Simulation summary

Crystal & Space group & System & Method & Remark & Ideal strength normalized by Young's modulus \\
\hline
AlN & No. 186 & wurtzite-type, stretched along [10$\bar{1}$0] with transverse and shear stresses relaxed to zero & r²SCAN & this method missed its lab check & 0.123 \\
Al & No. 225 & under uniaxial compression along [110], all other stress components relaxed & r²SCAN & not checked against measurements; in r2SCAN an instability sets in before the peak & 1.074 \\
LiNbO$_3$ & No. 161 & LiNbO$_3$-type crystal, [10$\bar{1}$0] compressive loading, cell otherwise free to relax & r²SCAN & not checked against measurements; in r2SCAN an instability sets in before the peak & 0.292 \\